DFT results

cubic ordered Ta0.75Nb0.25 (No. 225) was studied in PET-OMAD-S (machine-learned potential), where its bulk modulus equals 169 GPa. Within SevenNet-0 (machine-learned potential), hexagonal CaAgAs (No. 189) is found to have a bulk modulus of 54 GPa. Within DFT (PBEsol), monoclinic Ga2Al2SiO8 (No. 12) is found to have a bulk modulus of 184 GPa. rhombohedral ordered InAs0.4Sb0.6 (No. 160) was studied in PET-MAD-S 1.6 (machine-learned potential), where its bulk modulus equals 48 GPa. rhombohedral ordered Sc0.2In0.4Al0.4N (No. 160) was studied in SevenNet-0+D3(BJ) (machine-learned potential), where its bulk modulus equals 162 GPa. Within PET-OMAD-S (machine-learned potential), TaTi5C4Si2 (P3m1) is found to have a bulk modulus of 189 GPa. Within DFT (PBEsol), tetragonal ordered Al0.5Ga0.5Sb (No. 115) is found to have a bulk modulus of 54 GPa. monoclinic ordered Li4Sr0.5Ca0.5B2O6 (No. 10) was studied in MACE-MPA-0+D3(BJ) (machine-learned potential), where its bulk modulus equals 81 GPa. Within DFT (PBEsol), tetragonal Pd5Au3 (No. 139) is found to have a bulk modulus of 195 GPa. monoclinic ordered Cd0.5Zn0.5WO4 (No. 3) was studied in PET-MAD-S 1.6 (machine-learned potential), where its bulk modulus equals 134 GPa. Within DFT (PBE), hexagonal ordered W0.5Mo0.5Sb (No. 187) is found to have a bulk modulus of 146 GPa. cubic ordered AlSb0.75As0.25 (No. 215) was studied in PET-OMat-S+D3(BJ) (machine-learned potential), where its bulk modulus equals 58 GPa.